Formula, Case, Theory, Remark, Result
"H-passivated Ge(100)-(2×1), each dimer atom bonded to one H", "reaction Ge-H* + ZrCp(NMe2)3 → Ge-Zr(C5H5)(NMe2)2* + HNMe2 (ligand exchange on a hydrogen-ended surface), 1.28 nm² cell", transition-state theory on HSE06-D3(BJ)//r²SCAN+rVV10, not checked against measurements; a lower path may exist, "lg(k/s⁻¹), adsorbed state → TS, at 100 °C 9.6; lg(k/s⁻¹), adsorbed state → TS, at 200 °C 10.2; lg(k/s⁻¹), adsorbed state → TS, at 300 °C 10.7; lg(k/s⁻¹), adsorbed state → TS, at 400 °C 11.0"
SiO2 film on the Si(001) substrate in model 3, Si atom (bonded to 3 Si at 2.35 to 2.46 Å; 2.4 Å from the defect's centre; 2.5 Å into the Si from the interface) at a Si vacancy with added 2 H (charge 0; 3.4 Å into the Si from the interface) in a stack, HSE06 ΔSCF, atoms' shifts narrowly missed their lab check; one small model of the interface; the frozen core made Si's shifts 12% too large in test molecules, Si 2p core-level shift relative to the mean binding energy inside defect-free Si 0.02 eV
"hydroxylated α-Al2O3(0001), with 15.3 bridging OH per nm²", "reaction O-SiH2(NHtBu)* + H2O → O-SiH2(OH)* + tBuNH2 (co-reactant's ligand exchange; following O-H* + SiH2(NHtBu)2 → O-SiH2(NHtBu)* + tBuNH2; the grafted Si is bonded to one O of the surface), 1.37 nm² cell", RPBE//r²SCAN+rVV10, not checked against measurements, "E_ads before reaction (negative = bound) -0.26 eV; reaction energy with reactants and products at infinite separation -0.66 eV; ΔE from infinitely separated reactants to infinitely separated products for the best of the sites tested -0.79 eV; energy of reaction with all products still adsorbed, relative to the isolated reactants -0.54 eV; desorption energy E_des of the gaseous product -0.12 eV"
hexagonal BN, "defect pair of a magnesium substitutional on boron and a boron antisite on the nitrogen site (MgB–BN), at the measured lattice, charge +2, spin 1/2, about Cs symmetry, nucleus: N with 3 B at 1.45 to 1.49 Å, 3.11 Å from the atom with the most spin, mean of 2 alike", DFT-HSE06, -, a_iso(¹⁴N) 0.97 MHz; ¹⁴N anisotropic hyperfine constant b (A∥ = a + 2b) 1.41 MHz; C_Q(¹⁴N) 0.96 MHz; asymmetry parameter η 0.50; Voronoi atomic spin population ρ 0.025 electrons; s-projected spin magnetization within the atom's PAW sphere 0.001 electrons